First-principles data

We ran r2SCAN+rVV10 on Pm-3m PrCd(100) on Cmcm HfGe2(010) and found that its work of separation (WoS) is 3.43 J/m², its d_min (film–substrate) is 3.08 Å and its Φ(PrCd) − Φ(HfGe2) is -2.20 eV. We ran r2SCAN+rVV10 on a rhombohedral Al2O3(01-12)/Ba2HfS4(001) stack and found that its work of separation (WoS) is 1.09 J/m², its d_min (film–substrate) is 2.50 Å and its interface dipole potential step ΔV is 1.16 eV. When a CoAl(100)/MgO(100) stack is calculated with r2SCAN+rVV10 (remark: this method failed a lab check: work of separation), the work of separation (WoS) is 1.55 J/m². We ran r2SCAN+rVV10 on a Fe(110)/NiS(11-20) stack and found that its work of separation (WoS) is 3.13 J/m², its d_min (film–substrate) is 2.25 Å and its Φ(Fe) − Φ(NiS) is -0.614 eV. We ran r2SCAN+rVV10 on I-42d CuInS2(110) on Pnma Sb2S3(100) and found that its work of separation (WoS) is 0.358 J/m², its d_min (film–substrate) is 2.91 Å and its interface dipole potential step ΔV is 0.649 eV. When P63/mmc ZrNi3(10-11) on Pm-3m HoRh(110) is calculated with r2SCAN+rVV10, the work of separation (WoS) is 3.61 J/m², the d_min (film–substrate) is 2.46 Å and the Φ(ZrNi3) − Φ(HoRh) is 0.648 eV. When Pm-3m HoTl(111) on I4/mmm Pt2Si(101) is calculated with r2SCAN+rVV10, the work of separation (WoS) is 3.07 J/m², the d_min (film–substrate) is 2.56 Å and the Φ(HoTl) − Φ(Pt2Si) is -2.03 eV. When Pm-3m ZrIr3(110) on Fm-3m Co2MnSi(110) is calculated with r2SCAN+rVV10, the work of separation (WoS) is 5.02 J/m², the d_min (film–substrate) is 2.44 Å and the Φ(ZrIr3) − Φ(Co2MnSi) is -0.0409 eV. When I-42m Cu2ZnSiTe4(110) on P4/nmm NdOBr(001), fit 2 is calculated with r2SCAN+rVV10, the work of separation (WoS) is 0.192 J/m², the d_min (film–substrate) is 2.50 Å and the interface dipole potential step ΔV is 0.591 eV. We ran r2SCAN+rVV10 on F-43m AlSb(110) on P63/m Ba4Ta2O9(0001) and found that its work of separation (WoS) is 0.619 J/m², its d_min (film–substrate) is 1.76 Å and its interface dipole potential step ΔV is 2.74 eV. When a TiAl(101)/CaSe(100) stack, lattice match 2 is calculated with r2SCAN+rVV10 (remark: this method failed a lab check: work of separation), the work of separation (WoS) is 0.865 J/m². When a SrSn(010)/Nb(110) stack is calculated with r2SCAN+rVV10, the work of separation (WoS) is 1.54 J/m², the d_min (film–substrate) is 2.95 Å and the Φ(SrSn) − Φ(Nb) is -2.50 eV.